According to HSE06 on r²SCAN geometries, an O atom (bonded to 1 Ga and 2 Zn at 1.84 to 1.97 Å) in low-density non-crystalline InGaZnO$_{4}$ (mass density 5.53 g/cm³) (melt-quench model no. 5, without defects) (remark: such values missed their lab check; a learned potential made the glass) has an electric quadrupole coupling constant C_Q of the O-17 nucleus of 4.59 MHz.